Simulation summary

We ran r2SCAN+rVV10 on CH3 adsorbed on Si(100)-(2×1), with one OH and one H on each dimer, and every OH on the same side of the row (coverage 0.85 per nm², intact) (remark: not checked against measurements; a self-trapped state could be lower; the gap nearly closes, so it's sensitive to the cell and method; at best metastable, as a reacted form is lower in r2SCAN+rVV10; a bond of the surface opens) and found that its electronic adsorption energy ΔE_ads, exothermic negative is -1.10 eV.

We ran ωB97M-V//r2SCAN+rVV10 on MeSO3H adsorbed on dried amorphous SiO2, with strained, exposed Si and 1.4 free OH per nm² (undissociated, 0.69 molecules/nm²) (remark: the same calculation in r2SCAN+rVV10 missed its lab check; one small patch, and a learned potential made the glass; the surface is metastable, as it has a lower form; at best metastable, as a reacted form is lower in r2SCAN+rVV10) and found that its electronic adsorption energy ΔE_ads, exothermic negative is -1.33 eV.

We ran ωB97M-V//r2SCAN+rVV10 on O2 on a fluorinated monoclinic HfO2(001) slab with 7.6 F in bridging sites per nm² (undissociated, 0.95 molecules/nm²) (remark: not checked against measurements; one of several forms of this termination; the surface is metastable, as it has a lower form) and found that its electronic adsorption energy ΔE_ads, exothermic negative is -0.26 eV.